- Nb3Sb2Te5 [I-43m], electrons: r²SCAN + SOC (remark: The undoped crystal's own electrons and holes change the coefficient by 10 μV/K or more up to 10¹⁹ per cm³ at 900 K, and the second set's often at heavier doping and lower temperature too. Those values hang on the gap, and on giving electrons and holes the same relaxation time. r2SCAN usually makes a gap too narrow. HSE06 gives these bands a gap of 1.17 eV) thermopower at 900 K for a doping level of 1e+18 cm⁻³ -180 μV K⁻¹, thermopower at 900 K for a doping level of 1e+19 cm⁻³ -496 μV K⁻¹, thermopower at 900 K for a doping level of 1e+20 cm⁻³ -323 μV K⁻¹, thermopower at 900 K for a doping level of 1e+21 cm⁻³ -130 μV K⁻¹
- Zn2OSe [I-42d], electrons: HSE06 + SOC thermopower at 900 K for a doping level of 1e+18 cm⁻³ -403 μV K⁻¹, thermopower at 900 K for a doping level of 1e+19 cm⁻³ -213 μV K⁻¹, thermopower at 900 K for a doping level of 1e+20 cm⁻³ -74 μV K⁻¹
- iridium zinc boride Ir₂ZnB₂ [I4/mmm], conduction electrons: r²SCAN + SOC (remark: The undoped crystal's own electrons and holes change the coefficient by 10 μV/K or more up to 10²¹ per cm³ at 300 K, up to 10²¹ at 600 K and up to 10²¹ at 900 K, and the second set's often at heavier doping and lower temperature too. Those values, of which some even have their sign reversed, hang on the overlap, and on giving electrons and holes the same relaxation time. r2SCAN can close a real gap. HSE06 gives these bands no gap) thermopower at 900 K for a doping level of 1e+18 cm⁻³ 7 μV K⁻¹, thermopower at 900 K for a doping level of 1e+19 cm⁻³ 7 μV K⁻¹, thermopower at 900 K for a doping level of 1e+20 cm⁻³ 5 μV K⁻¹, thermopower at 900 K for a doping level of 1e+21 cm⁻³ -13 μV K⁻¹
- Ag₂CdSnTe₃S [Cm], hole carriers: HSE06 + SOC thermopower at 900 K for a doping level of 1e+18 cm⁻³ 106 μV K⁻¹, thermopower at 900 K for a doping level of 1e+19 cm⁻³ 426 μV K⁻¹, thermopower at 900 K for a doping level of 1e+20 cm⁻³ 261 μV K⁻¹, thermopower at 900 K for a doping level of 1e+21 cm⁻³ 119 μV K⁻¹
- Sb₂S₃ [C2/m], hole carriers: r²SCAN + SOC (remark: The undoped crystal's own electrons and holes change the coefficient by 10 μV/K or more up to 10¹⁸ per cm³ at 900 K, and the second set's often at heavier doping and lower temperature too. Those values hang on the gap, and on giving electrons and holes the same relaxation time. r2SCAN usually makes a gap too narrow. HSE06 gives these bands a gap of 1.69 eV) thermopower at 900 K for a doping level of 1e+18 cm⁻³ 729 μV K⁻¹, thermopower at 900 K for a doping level of 1e+19 cm⁻³ 550 μV K⁻¹, thermopower at 900 K for a doping level of 1e+20 cm⁻³ 352 μV K⁻¹, thermopower at 900 K for a doping level of 1e+21 cm⁻³ 152 μV K⁻¹
- lithium niobium oxide Li₃NbO₄ [Pmn2₁], conduction electrons: r²SCAN + SOC (remark: The electrons are so heavy that they may hop rather than move in bands, which the calculation assumes) thermopower at 900 K for a doping level of 1e+18 cm⁻³ -857 μV K⁻¹, thermopower at 900 K for a doping level of 1e+19 cm⁻³ -659 μV K⁻¹, thermopower at 900 K for a doping level of 1e+20 cm⁻³ -461 μV K⁻¹, thermopower at 900 K for a doping level of 1e+21 cm⁻³ -263 μV K⁻¹
- SrAg2Si2 [I4/mmm], holes: r²SCAN + SOC (remark: The undoped crystal's own electrons and holes change the coefficient by 10 μV/K or more up to 10²⁰ per cm³ at 300 K, up to 10²¹ at 600 K and up to 10²¹ at 900 K, and the second set's often at heavier doping and lower temperature too. Those values hang on the overlap, and on giving electrons and holes the same relaxation time. r2SCAN can close a real gap) thermopower at 900 K for a doping level of 1e+18 cm⁻³ 1 μV K⁻¹, thermopower at 900 K for a doping level of 1e+19 cm⁻³ 1 μV K⁻¹, thermopower at 900 K for a doping level of 1e+20 cm⁻³ 1 μV K⁻¹, thermopower at 900 K for a doping level of 1e+21 cm⁻³ 1 μV K⁻¹
- Ba₂Si₃O₈ [P2₁/c], conduction electrons: r²SCAN + SOC thermopower at 900 K for a doping level of 1e+18 cm⁻³ -537 μV K⁻¹, thermopower at 900 K for a doping level of 1e+19 cm⁻³ -340 μV K⁻¹, thermopower at 900 K for a doping level of 1e+20 cm⁻³ -152 μV K⁻¹
- Al₃O₃N [Pnma], hole carriers: r²SCAN + SOC thermopower at 900 K for a doping level of 1e+18 cm⁻³ 772 μV K⁻¹, thermopower at 900 K for a doping level of 1e+19 cm⁻³ 574 μV K⁻¹, thermopower at 900 K for a doping level of 1e+20 cm⁻³ 376 μV K⁻¹, thermopower at 900 K for a doping level of 1e+21 cm⁻³ 187 μV K⁻¹
- SnO [Pbcm], holes: HSE06 + SOC thermopower at 900 K for a doping level of 1e+18 cm⁻³ 793 μV K⁻¹, thermopower at 900 K for a doping level of 1e+19 cm⁻³ 595 μV K⁻¹, thermopower at 900 K for a doping level of 1e+20 cm⁻³ 397 μV K⁻¹, thermopower at 900 K for a doping level of 1e+21 cm⁻³ 201 μV K⁻¹
- Ag₂SeF₆ [C2/m], conduction electrons: HSE06 + SOC thermopower at 900 K for a doping level of 1e+18 cm⁻³ -767 μV K⁻¹, thermopower at 900 K for a doping level of 1e+19 cm⁻³ -569 μV K⁻¹, thermopower at 900 K for a doping level of 1e+20 cm⁻³ -373 μV K⁻¹, thermopower at 900 K for a doping level of 1e+21 cm⁻³ -188 μV K⁻¹
- WP2 [Cmc21], electrons: HSE06 + SOC thermopower at 900 K for a doping level of 1e+18 cm⁻³ 1 μV K⁻¹, thermopower at 900 K for a doping level of 1e+19 cm⁻³ 1 μV K⁻¹, thermopower at 900 K for a doping level of 1e+20 cm⁻³ 0 μV K⁻¹, thermopower at 900 K for a doping level of 1e+21 cm⁻³ -12 μV K⁻¹
- wurtzite CdS [P63mc], electrons: HSE06 + SOC thermopower at 900 K for a doping level of 1e+19 cm⁻³ -226 μV K⁻¹, thermopower at 900 K for a doping level of 1e+20 cm⁻³ -81 μV K⁻¹
- B2 TiOs, conduction electrons: HSE06 + SOC thermopower at 900 K for a doping level of 1e+18 cm⁻³ 1 μV K⁻¹, thermopower at 900 K for a doping level of 1e+19 cm⁻³ 1 μV K⁻¹, thermopower at 900 K for a doping level of 1e+20 cm⁻³ 0 μV K⁻¹, thermopower at 900 K for a doping level of 1e+21 cm⁻³ -3 μV K⁻¹
- lanarkite (Pb₂O(SO₄)), conduction electrons: HSE06 + SOC thermopower at 900 K for a doping level of 1e+18 cm⁻³ -606 μV K⁻¹, thermopower at 900 K for a doping level of 1e+19 cm⁻³ -409 μV K⁻¹, thermopower at 900 K for a doping level of 1e+20 cm⁻³ -219 μV K⁻¹, thermopower at 900 K for a doping level of 1e+21 cm⁻³ -73 μV K⁻¹
- ordered Ge₀.₅Si₀.₅O₂ [I4̄], conduction electrons: r²SCAN + SOC thermopower at 900 K for a doping level of 1e+18 cm⁻³ -557 μV K⁻¹, thermopower at 900 K for a doping level of 1e+19 cm⁻³ -360 μV K⁻¹, thermopower at 900 K for a doping level of 1e+20 cm⁻³ -175 μV K⁻¹
- calcium lutetium niobium oxide Ca₂LuNbO₆ [P2₁/c], hole carriers: r²SCAN + SOC thermopower at 900 K for a doping level of 1e+18 cm⁻³ 868 μV K⁻¹, thermopower at 900 K for a doping level of 1e+19 cm⁻³ 670 μV K⁻¹, thermopower at 900 K for a doping level of 1e+20 cm⁻³ 472 μV K⁻¹, thermopower at 900 K for a doping level of 1e+21 cm⁻³ 274 μV K⁻¹
- ZnSnAsP [R3m], hole carriers: HSE06 + SOC thermopower at 900 K for a doping level of 1e+18 cm⁻³ 128 μV K⁻¹, thermopower at 900 K for a doping level of 1e+19 cm⁻³ 413 μV K⁻¹, thermopower at 900 K for a doping level of 1e+20 cm⁻³ 237 μV K⁻¹, thermopower at 900 K for a doping level of 1e+21 cm⁻³ 87 μV K⁻¹
- ZnIn₃AsTe₄ [P1], hole carriers: HSE06 + SOC thermopower at 900 K for a doping level of 1e+18 cm⁻³ 608 μV K⁻¹, thermopower at 900 K for a doping level of 1e+19 cm⁻³ 412 μV K⁻¹, thermopower at 900 K for a doping level of 1e+20 cm⁻³ 223 μV K⁻¹, thermopower at 900 K for a doping level of 1e+21 cm⁻³ 78 μV K⁻¹
- 21R-SiC [R3m], holes: r²SCAN + SOC thermopower at 900 K for a doping level of 1e+20 cm⁻³ 348 μV K⁻¹, thermopower at 900 K for a doping level of 1e+21 cm⁻³ 165 μV K⁻¹
- Ba₅Sb₂OSe [P4/mmm], hole carriers: HSE06 + SOC thermopower at 900 K for a doping level of 1e+18 cm⁻³ 505 μV K⁻¹, thermopower at 900 K for a doping level of 1e+19 cm⁻³ 321 μV K⁻¹, thermopower at 900 K for a doping level of 1e+20 cm⁻³ 145 μV K⁻¹, thermopower at 900 K for a doping level of 1e+21 cm⁻³ 68 μV K⁻¹
- Cu₂HgGeSe₂S₂ [C2], conduction electrons: r²SCAN + SOC (remark: The undoped crystal's own electrons and holes change the coefficient by 10 μV/K or more up to 10¹⁸ per cm³ at 300 K, up to 10¹⁹ at 600 K and up to 10¹⁹ at 900 K, and the second set's often at heavier doping and lower temperature too. Those values hang on the gap, and on giving electrons and holes the same relaxation time. r2SCAN usually makes a gap too narrow. HSE06 gives these bands a gap of 0.74 eV) thermopower at 900 K for a doping level of 1e+18 cm⁻³ -73 μV K⁻¹, thermopower at 900 K for a doping level of 1e+19 cm⁻³ -103 μV K⁻¹, thermopower at 900 K for a doping level of 1e+20 cm⁻³ -122 μV K⁻¹
- MgHg2Te3 [Cmc21], electrons: HSE06 + SOC thermopower at 900 K for a doping level of 1e+18 cm⁻³ -330 μV K⁻¹, thermopower at 900 K for a doping level of 1e+19 cm⁻³ -158 μV K⁻¹
- Cu₂AlBSe₄ [I4̄], hole carriers: HSE06 + SOC thermopower at 900 K for a doping level of 1e+18 cm⁻³ 711 μV K⁻¹, thermopower at 900 K for a doping level of 1e+19 cm⁻³ 514 μV K⁻¹, thermopower at 900 K for a doping level of 1e+20 cm⁻³ 323 μV K⁻¹, thermopower at 900 K for a doping level of 1e+21 cm⁻³ 161 μV K⁻¹